Computed values

1. orthorhombic WP2: DFT (PBE) magnetic moment per atom 0.00 μB/atom
2. CaGeI4 (C2/m): G0W0@r²SCAN (with r²SCAN's spin-orbit coupling added) computed spin-orbit-corrected G0W0 minimum direct gap 3.58 eV, computed G0W0+SOC direct–fundamental gap difference 0.10 eV
3. Cs2 Ni1 Sb2 (Cmcm, no. 63): DD-r²SCANH with spin-orbit coupling computed electronic band gap 1.39 eV
4. C2 Cr1 K1 O6 (R-3, no. 148): r²SCAN+U average volume per atom 12.0 Å³ per atom
5. Ga1 Sn1 Ti6 (P-6m2, no. 187): DFT (PBE) magnetic moment per atom 0.00 μB/atom
6. CuBr2Cl4 (P-1): DFT (PBE) formation energy per atom -0.26 eV atom⁻¹
7. Ag1 Au1 Cl4 (C2/c, no. 15): DFT (PBE) average volume per atom 30.0 Å³ per atom
8. B1 Bi1 O3 (Ama2, no. 40): r²SCAN+rVV10 ρ 6.48 g/cc, formation energy with respect to competing phases 67 meV/atom, energy of cohesion 5.46 eV atom⁻¹
9. Cd1 F7 Rb1 Zr1 (Cmcm, no. 63): r2SCAN meta-GGA computed electronic band gap 6.13 eV
10. Al1 F3 He1 (Pm-3m, no. 221), gap: HSE06, wavelength: 157, thickness: 500: an independent-particle absorption spectrum (r²SCAN+rVV10, shifted to HSE06's gap) computed absorption onset relative to the band gap 0.83 eV, polarization anisotropy of the absorption onset 0.00 eV, α(157 nm) 0.00 per μm, maximum theoretical power conversion efficiency (PCE) of a solar absorber layer 500 nm thick 0.0 %, refractive index at 157 nm 1.42, refractive-index anisotropy at 157 nm 0.000
11. Co2 Fe1 (Pnma, no. 62): DFT (PBE) ρ 8.49 g/cc, formation energy with respect to competing phases 49 meV/atom, energy of cohesion 4.98 eV atom⁻¹, DOS at the Fermi level 1.08 per eV per atom
12. Fe1 K2 Na1 O2 (Ama2, no. 40): r2SCAN meta-GGA maximum on-site magnetic moment 2.51 μB, net magnetization 0.00 T, energy change from FM to the most stable non-FM ordering -9 meV per magnetic atom